Computed values

According to BLYP, rocksalt LiCl (Fm-3m, #225) (-2% uniaxial strain along [111]) has a calculated energy band gap of 6.14 eV. As measured, unstrained LiCl (rock salt, Fm-3m) has a band gap of 9.4 eV (mostly low-temperature values).

At the PET-OMat-S (machine-learned potential) level, cubic CsMnF3 (Pm-3m, #221) (remark: not the ground state) shows a VRH shear modulus G of 28.87 GPa, a modulus of elasticity (Hill average) of 74.18 GPa, an elastic tensor component C11 of 91.68 GPa, an elastic tensor component C12 of 40.29 GPa, an elastic tensor component C44 of 31.20 GPa and a ν (Hill average) of 0.285.

At the PBE level, LiPbTiH6 (F-43m, #216) (-1% biaxial strain in the (001) plane) shows a volume of 11.5 Å³ per atom.

According to LDA, GeSi7 (Pmm2) (remark: without LO-TO splitting) has a highest-frequency Γ mode without LO–TO splitting of 512 cm⁻¹.

According to PBEsol, ScZn2 (I41/amd) has an electronic DOS in a window of about ±0.4 eV centered on the Fermi energy of 0.646 states/eV per atom.

At the PBE level, ZnY6Ag (P-6m2) shows an electronic DOS in a window of about ±0.2 eV centered on the Fermi energy of 1.240 states/eV per atom.

At the GFN1-xTB (tight binding) level, ordered In0.75Ga0.25N (Cm, #8) (-1.2% biaxial strain in the (100) plane) shows an E_strained − E_unstrained of 2.192 meV per atom and an average in-plane stress (tensile positive) of -1.845 GPa.

At the PET-MAD-S 1.6+D3(BJ) (machine-learned potential) level, LiBiWO6 (Imma, #74) shows a bulk modulus B of 99 GPa.

At the revPBE+D3(BJ) level, ordered CsO3I0.5Br0.5 (Cm, #8) shows a calculated energy band gap of 2.70 eV.

At the PW91 level, B2 MnAu (Pm-3m, #221) shows an electronic DOS in a window of about ±0.4 eV centered on the Fermi energy of 0.559 states/eV per atom and a largest atomic spin magnetic moment of 4.139 μ_B. Measurements on MnAu (body-centred tetragonal, c/a < 1, P4/mmm) find an ordered moment of 4.2 μB (for Mn).

According to r2SCAN, YSc4GaN6 (Cmmm, #65) (-0.8% biaxial strain in the (010) plane) has a cell length a of 4.526 Å, a b-axis lattice constant of 13.61 Å, a lattice parameter c of 4.521 Å, a crystal density of 5.039 g/cm³, a mean nearest-neighbour distance of 2.231 Å and a distance from gallium to the closest atom in its first coordination shell of 2.237 Å.

According to PET-OMat-S (machine-learned potential), AuMnAs (P4/nmm, #129) (remark: not the ground state) has a lowest optical phonon frequency at Γ (imaginary shown as negative) of 18.72 cm⁻¹.

According to PBE+U, KCo4F13 (I-4, #82) has a magnetic moment per atom of 0.00 μ_B/atom.

At the r2SCAN level, ZrSiGe2 (P-4m2, #115) shows a crystal density of 4.389 g/cm³, a mean nearest-neighbour distance of 2.490 Å, a cell length a of 4.028 Å, a lattice parameter c of 24.68 Å and a mean Zr-site bond distance (CN = 4) of 2.653 Å.

At the PBE level, Ca2RuO4 (I4/mmm, #139) shows an electronic DOS in a window of about ±0.2 eV centered on the Fermi energy of 0.470 states/eV per atom and a spin polarisation near the Fermi level of 10.25 %.

According to r2SCAN, Sc2Si2O7 (P2_1/m, #11) has an E_f of -3.38 eV atom⁻¹.

According to LDA, Ga2SbBi (P4mm) (remark: doubtful) has an electronic DOS in a window of about ±0.2 eV centered on the Fermi energy of 0.274 states/eV per atom and a mean Fermi speed of 6.030 10⁵ m/s.

At the PBEsol level, ReSTe (P-6m2, #187) (at 8 GPa) shows a calculated energy band gap of 0.00 eV.

According to PBE, HfTa2NbO8 (Imm2, #44) (+1.6% biaxial strain in the (100) plane, other dimensions held) has an electronic DOS in a window of about ±0.4 eV centered on the Fermi energy of 0.395 states/eV per atom, an E_strained − E_unstrained of 10.55 meV per atom and an average in-plane stress (tensile positive) of 8.514 GPa.

At the rev-vdW-DF2 level, InScPI (P-6m2, #187) shows an electronic DOS in a window of about ±0.2 eV centered on the Fermi energy of 0.353 states/eV per atom.

At the SCAN level, BeGeAs2 (P3m1, #156) shows an electronic DOS in a window of about ±0.2 eV centered on the Fermi energy of 0.040 states/eV per atom.

According to PET-OMat-S (machine-learned potential), Ta3VO10 (Pm, #6) (+1% uniaxial strain along [100]) has a volume of 13.8 Å³ per atom.

According to PET-OMat-S (machine-learned potential), RuFe3Si4 (R3) has an E_f of -0.52 eV atom⁻¹.

According to r2SCAN+D3(BJ), Sn5ZnO6 (Pmm2, #25) (-1% uniaxial strain along [010]) (remark: doubtful: the gap is so narrow that the bands may be inverted) has an electron effective mass of 0.42 m_e.